First-principles data

With r²SCAN, we obtain for Cs4Y2O4(O2) (C2/m) a V<sub>zz</sub>(Y) of -6.86 ×10²¹ V/m² and an Y-site field-gradient asymmetry parameter of 0.53.

With r²SCAN, we obtain for Ir8In (I4/mmm) a V<sub>zz</sub>(In) of 2.67 ×10²¹ V/m², an In-site field-gradient asymmetry parameter of 0.00, an In quadrupolar coupling magnitude of 49.9 MHz and a highest zero-field quadrupole resonance frequency of the In nuclei of 8.32 MHz.

With r²SCAN, we obtain for PbTaS<sub>2</sub> (P6<sub>3</sub>/mmc) a V<sub>zz</sub>(S) of 0.99 ×10²¹ V/m², a S-site field-gradient asymmetry parameter of 0.00, a S quadrupolar coupling magnitude of 1.66 MHz and a highest zero-field quadrupole resonance frequency of the S nuclei of 0.831 MHz.

Calculations on C<sub>7</sub>H<sub>4</sub>O<sub>3</sub>Pb (P2<sub>1</sub>/c) with r²SCAN+rVV10 yield a V<sub>zz</sub>(Pb) of -22.5 ×10²¹ V/m² and a Pb-site field-gradient asymmetry parameter of 0.56.